crystal  space group  method  result
rhombohedral C$_{12}$H$_{30}$IKN$_6$O$_6$  #148  r2SCAN+rVV10  potassium 3p occupation number per atom 6.0; centroid of the occupied K 3p PDOS (E$_{VBM}$ = 0) -11.20 eV; carbon 2p occupation number per atom 2.6; centroid of the occupied C 2p PDOS (E$_{VBM}$ = 0) -5.32 eV; oxygen 2p occupation number per atom 4.8; centroid of the occupied O 2p PDOS (E$_{VBM}$ = 0) -3.48 eV
C13H8AuN3S2  C2  r2SCAN+rVV10  hydrogen 1s occupation number per atom 0.7; centroid of the occupied H 1s PDOS (E$_{VBM}$ = 0) -6.14 eV; sulfur 3p occupation number per atom 4.2; centroid of the occupied S 3p PDOS (E$_{VBM}$ = 0) -2.36 eV